DFT results

compound, symmetry, method, remark, CBM effective mass [m0]
O6 Pb1 Si1 Te1, P312, GGA-PBEsol, -, 0.45
As2 Ge2 S2 Te3, R3m, r²SCAN+rVV10, -, 0.16
Rb3 Sb1 Se4, I-43m, LDA, -, 0.56
F3 K1 Li2, I4/mmm, LDA, -, 0.61
Al2 Po1 S4, I4/m, r²SCAN, doubtful, 0.98
Br1 Cl1 I2 K2 Mg1, Immm, r²SCAN, -, 0.43
Al5 P2 Sb3, I-4m2, TASK, -, 0.31
InAl3S4, P63mc, r²SCAN+D3(BJ), -, 0.59